Calculated properties

## (001) Al3Ni2Rh surface (space group C2/m), 18.7 Å film
PBE results
density of states within about 0.2 eV of the Fermi energy: 0.480 states/eV per atom

## (0001) hcp Pb surface, 11.7 Å film
PBEsol results
density of states within about 0.2 eV of the Fermi energy: 0.516 states/eV per atom